DFT (LDA) run on Ti2NbW3Al10 (space group P4mm), +3% (110) biaxial strain finished: volume per atom = 15.7 Å3/atom